First-principles data

## amorphous InGaZnO4 (cooled at 3 K/ps), 24 Ga atoms, defect-free, quenched sample 2
HSE06 on r²SCAN geometries results
remark: such values missed their lab check; a learned potential made the glass
mean size of the quadrupole coupling C_Q of ⁷¹Ga (over all): 18.2 MHz
mean size of the quadrupole coupling C_Q of ⁷¹Ga (over the 21 bonded to 4 O): 17.8 MHz
mean size of the quadrupole coupling C_Q of ⁷¹Ga (over the 3 bonded to 5 O): 20.8 MHz